Calculated properties

With HISS, we obtain for cubic NaMoIn2F6 (Fm-3m, #225) a V/N of 16.3 Å3/atom.
Calculations on BaMg3O4 (Pm-3m) with MACE-MPA-0 (machine-learned potential) (remark: doubtful: the cell and its end members may not have kept one structure) yield a mixing enthalpy with respect to Fm-3m MgO and Fm-3m BaO of 662.8 meV/atom.
With DFT-LDA, we obtain for LaScAl2 (Fm-3m) an enthalpy of formation of -0.36 eV atom⁻¹.
Calculations on hexagonal W3Se2Te4 (P-6m2, #187) (ε_[0001] = -1.6%, uniaxial) with HISS yield a calculated band gap of 0.56 eV.
With rVV10, we obtain for monoclinic SnF2Cl2 (P2/c, #13) (external pressure of 4.5 GPa) a calculated minimum direct band gap of 1.828 eV.
Calculations on tetragonal Ag2BiGaSe4 (I-4, #82) with DFT-LDA yield a V/N of 26.6 Å3/atom.
Calculations on monoclinic Li2Tl2STe3 (C2, #5) with rev-vdW-DF2 yield a minimum optical phonon frequency ω_min at the Γ point (imaginary modes negative) of 37.76 1/cm.
Calculations on orthorhombic LiZrNO (Pmmn, #59) with DFT (PBEsol) yield a V/N of 10.8 Å3/atom.
With r2SCAN meta-GGA, we obtain for rhombohedral CaSb2ZrO6 (R3, #146) (remark: doubtful) a V/N of 16.9 Å3/atom.
Calculations on tetragonal AgCuIn (I4mm, #107) (biaxial ε∥ = -3%, (100) plane) with HSE06 hybrid DFT yield a calculated band gap of 0.00 eV.
With MACE-MPA-0 (machine-learned potential), we obtain for orthorhombic Sn5Si2C (Cmm2, #35) (remark: doubtful: it relaxed to a cell whose proportions differ from the given one's by over 8%) a minimum optical phonon frequency ω_min at the Γ point (imaginary modes negative) of 16.84 1/cm.
Calculations on trigonal SrOs2O6 (P-31m, #162) (biaxial ε∥ = +0.5%, (0001) plane) with r2SCAN-L yield a strain energy of 0.247 meV/atom and a ⟨σ∥⟩ (tension positive) of 1.354 GPa.
With HSE06 hybrid DFT, we obtain for tetragonal V2PdGa (P4/mmm, #123) a calculated band gap of 0.00 eV.
Calculations on Pb2Sb2O4IBr (Pm) with r2SCAN+rVV10 yield an enthalpy of formation of -1.36 eV atom⁻¹.
Calculations on tetragonal YRu2GeSi (I4mm, #107) (biaxial ε∥ = +2%, (001) plane) with r2SCAN+SOC yield a V/N of 17.5 Å3/atom.
Calculations on monoclinic hafnium(IV) nitride (C2/m, #12) (biaxial ε∥ = -0.75%, (001) plane) with DFT (PBEsol) (remark: doubtful) yield a ⟨ε∞⟩ of 10.23 and a zero-frequency electronic refractive index (directional average) of 3.199.
Calculations on tetragonal YMgPt2Sb2 (P-4m2, #115) with LDA (VWN) yield an electronic DOS in a window of about ±0.4 eV centered on the Fermi energy of 0.336 states/eV per atom.
With PET-MAD-S 1.6 (machine-learned potential), we obtain for tetragonal Ti4N3 (I4/mmm, #139) a minimum optical phonon frequency ω_min at the Γ point (imaginary modes negative) of 241.2 1/cm.
With DFT (PBEsol), we obtain for tetragonal La3LuCu4O4 (I4mm, #107) a minimum optical phonon frequency ω_min at the Γ point (imaginary modes negative) of -44.59 1/cm.
Calculations on HfAuPtZn (F-43m) with MACE-MPA-0 (machine-learned potential) yield a V/N of 17.2 Å3/atom.
With DFT (PBEsol), we obtain for tetragonal MgSc2Zr (P4/mmm, #123) a minimum optical phonon frequency ω_min at the Γ point (imaginary modes negative) of 140.5 1/cm, a phonon-limited in-plane resistivity ρab at 300 K of 47.52 uOhm cm, a c-axis resistivity due to electron-phonon scattering at 300 K of 82.84 uOhm cm, an electron-phonon coupling strength λ of 0.665 and an electron mean free path (EMFP) at 300 K of 3.168 nm.
With r2SCAN+D3(BJ)-ATM, we obtain for rhombohedral Ti2Pt2GeSn (R3m, #160) a V/N of 18.5 Å3/atom.
With SevenNet-0 (machine-learned potential), we obtain for monoclinic Ge7C (Cm, #8) (remark: doubtful: it relaxed to a cell whose proportions differ from the given one's by over 8%) a minimum optical phonon frequency ω_min at the Γ point (imaginary modes negative) of 54.51 1/cm.
Calculations on monoclinic Rh3Ni2 (C2/m, #12) with HSE06 hybrid DFT yield a V/N of 12.4 Å3/atom.